Compound  Space group  Method  Cell volume per atom [Å^3/atom]
ordered Ba0.5Ca0.5Te2  P4/nbm  HSE06 hybrid DFT  35.0
HfZr3NbN5  Imm2  r2SCAN meta-GGA  11.7
HfZrTi2Se8  C2/m  rVV10  24.2
ZrSe5  Cmcm  HSE06+D3(BJ)  24.6
MgZn2Te3  Cmc21  DFT (PBEsol)  29.7
WMo2Al8  C2/m  r2SCAN meta-GGA  14.9
Ti2WGa2  P4/mbm  r2SCAN meta-GGA  15.6
LiInI4O12  P-1  r2SCAN+D3(BJ)-ATM  15.0